Crystal  Symmetry  System  Method  Remark  Relative energy E<sub>rel</sub> (reference: Pmmm ordering) [meV/atom]
GaN<sub>4</sub>Sc<sub>3</sub>  Fmmm, orthorhombic  -  PET-OMat-S (machine-learned potential)  -  2.979
Br<sub>3</sub>Cl<sub>3</sub>Cs<sub>2</sub>Pb<sub>2</sub>  P4mm, tetragonal  -  PBE+SOC  doubtful: it includes the strain energy of another functional's geometry  4.210
AlIn<sub>3</sub>N<sub>6</sub>Sc<sub>2</sub>  Fmmm, orthorhombic  Fmmm order with 67% unlike pairs  r2SCAN  -  -2.497